Mo4HgPb [C2/m], at 3 GPa by vdW-DF-C09 => density of states at the Fermi level 0.680 states/eV per atom